Calculations on Sc3Pt (Cmcm) with GGA-PBEsol yield a DOS within ~0.2 eV of E$_F$ of 1.468 states/eV per atom.